We ran DFT-r2SCAN on Sc3AgO (I4/mcm) and found that its ωp is 1.75 eV, its RMS Fermi velocity is 2.76 ×10⁵ m/s, its product of resistivity and mean free path is 45.4 ×10⁻¹⁶ Ω m², its minimum plasma energy ħω_p is 1.55 eV, its maximum Drude plasma frequency is 2.10 eV and its figure of merit ρλ along the optimal transport axis is 33.5 ×10⁻¹⁶ Ω m². When SnPt6Cr (P4/mmm) is calculated with DFT-r2SCAN, the ωp is 4.03 eV, the RMS Fermi velocity is 2.94 ×10⁵ m/s, the product of resistivity and mean free path is 10.6 ×10⁻¹⁶ Ω m², the minimum plasma energy ħω_p is 3.92 eV, the maximum Drude plasma frequency is 4.08 eV and the figure of merit ρλ along the optimal transport axis is 10.2 ×10⁻¹⁶ Ω m². When In2Mg5Sc (Amm2) is calculated with DFT-r2SCAN, the ωp is 4.45 eV, the RMS Fermi velocity is 6.27 ×10⁵ m/s, the product of resistivity and mean free path is 16.9 ×10⁻¹⁶ Ω m², the minimum plasma energy ħω_p is 4.20 eV, the maximum Drude plasma frequency is 4.67 eV and the figure of merit ρλ along the optimal transport axis is 16.3 ×10⁻¹⁶ Ω m². We ran DFT-r2SCAN on ZnCuNi14 (Amm2) and found that its ωp is 5.48 eV, its RMS Fermi velocity is 3.49 ×10⁵ m/s, its product of resistivity and mean free path is 7.79 ×10⁻¹⁶ Ω m², its minimum plasma energy ħω_p is 5.09 eV, its maximum Drude plasma frequency is 5.80 eV and its figure of merit ρλ along the optimal transport axis is 6.53 ×10⁻¹⁶ Ω m². We ran DFT-r2SCAN on CrNb2Si2 (P4/mbm) and found that its ωp is 2.74 eV, its RMS Fermi velocity is 3.12 ×10⁵ m/s, its product of resistivity and mean free path is 24.6 ×10⁻¹⁶ Ω m², its minimum plasma energy ħω_p is 2.41 eV, its maximum Drude plasma frequency is 3.30 eV and its figure of merit ρλ along the optimal transport axis is 18.9 ×10⁻¹⁶ Ω m². When ErRhSi (Pnma) is calculated with DFT-r2SCAN, the ωp is 3.06 eV, the RMS Fermi velocity is 4.04 ×10⁵ m/s, the product of resistivity and mean free path is 22.1 ×10⁻¹⁶ Ω m², the minimum plasma energy ħω_p is 2.57 eV, the maximum Drude plasma frequency is 3.63 eV and the figure of merit ρλ along the optimal transport axis is 15.5 ×10⁻¹⁶ Ω m². When IrSrN (P4_2/mmc) is calculated with DFT-r2SCAN, the ωp is 5.54 eV, the RMS Fermi velocity is 9.16 ×10⁵ m/s, the product of resistivity and mean free path is 14.9 ×10⁻¹⁶ Ω m², the minimum plasma energy ħω_p is 1.25 eV, the maximum Drude plasma frequency is 6.72 eV and the figure of merit ρλ along the optimal transport axis is 10.1 ×10⁻¹⁶ Ω m². When MnIr2Ga4 (R-3m) is calculated with DFT-r2SCAN, the ωp is 5.25 eV, the RMS Fermi velocity is 7.97 ×10⁵ m/s, the product of resistivity and mean free path is 14.6 ×10⁻¹⁶ Ω m², the minimum plasma energy ħω_p is 3.09 eV, the maximum Drude plasma frequency is 6.05 eV and the figure of merit ρλ along the optimal transport axis is 11.2 ×10⁻¹⁶ Ω m². When Au4Pd4Ta (I4/mmm) is calculated with DFT-r2SCAN, the ωp is 3.98 eV, the RMS Fermi velocity is 5.74 ×10⁵ m/s, the product of resistivity and mean free path is 20.3 ×10⁻¹⁶ Ω m², the minimum plasma energy ħω_p is 3.90 eV, the maximum Drude plasma frequency is 4.14 eV and the figure of merit ρλ along the optimal transport axis is 19.7 ×10⁻¹⁶ Ω m². We ran DFT-r2SCAN on GaZn4Au3Sr2 (P-4m2) and found that its ωp is 5.02 eV, its RMS Fermi velocity is 6.89 ×10⁵ m/s, its product of resistivity and mean free path is 14.6 ×10⁻¹⁶ Ω m², its minimum plasma energy ħω_p is 3.45 eV, its maximum Drude plasma frequency is 5.65 eV and its figure of merit ρλ along the optimal transport axis is 11.5 ×10⁻¹⁶ Ω m². When AuLa8Ge5 (I-4) is calculated with DFT-r2SCAN, the ωp is 0.99 eV, the RMS Fermi velocity is 1.19 ×10⁵ m/s, the product of resistivity and mean free path is 62.9 ×10⁻¹⁶ Ω m², the minimum plasma energy ħω_p is 0.73 eV, the maximum Drude plasma frequency is 1.10 eV and the figure of merit ρλ along the optimal transport axis is 51.4 ×10⁻¹⁶ Ω m². We ran DFT-r2SCAN on InPtSb (P4/nmm) and found that its ωp is 5.47 eV, its RMS Fermi velocity is 7.63 ×10⁵ m/s, its product of resistivity and mean free path is 13.6 ×10⁻¹⁶ Ω m², its minimum plasma energy ħω_p is 4.71 eV, its maximum Drude plasma frequency is 5.81 eV and its figure of merit ρλ along the optimal transport axis is 12.1 ×10⁻¹⁶ Ω m². When CuIr2Y2 (Immm) is calculated with DFT-r2SCAN, the ωp is 3.92 eV, the RMS Fermi velocity is 4.50 ×10⁵ m/s, the product of resistivity and mean free path is 16.0 ×10⁻¹⁶ Ω m², the minimum plasma energy ħω_p is 3.74 eV, the maximum Drude plasma frequency is 4.15 eV and the figure of merit ρλ along the optimal transport axis is 14.5 ×10⁻¹⁶ Ω m². When Zr4Cu (I4/m) is calculated with DFT-r2SCAN, the ωp is 3.47 eV, the RMS Fermi velocity is 2.98 ×10⁵ m/s, the product of resistivity and mean free path is 13.2 ×10⁻¹⁶ Ω m², the minimum plasma energy ħω_p is 3.20 eV, the maximum Drude plasma frequency is 3.95 eV and the figure of merit ρλ along the optimal transport axis is 10.7 ×10⁻¹⁶ Ω m². We ran DFT-r2SCAN on LaFe2Si (R-3m) and found that its ωp is 3.59 eV, its RMS Fermi velocity is 4.69 ×10⁵ m/s, its product of resistivity and mean free path is 20.4 ×10⁻¹⁶ Ω m², its minimum plasma energy ħω_p is 1.15 eV, its maximum Drude plasma frequency is 4.32 eV and its figure of merit ρλ along the optimal transport axis is 14.5 ×10⁻¹⁶ Ω m². We ran DFT-r2SCAN on Zr3Pd7Si4 (C2/m) and found that its ωp is 2.44 eV, its RMS Fermi velocity is 2.70 ×10⁵ m/s, its product of resistivity and mean free path is 24.2 ×10⁻¹⁶ Ω m², its minimum plasma energy ħω_p is 2.23 eV, its maximum Drude plasma frequency is 2.62 eV and its figure of merit ρλ along the optimal transport axis is 21.3 ×10⁻¹⁶ Ω m².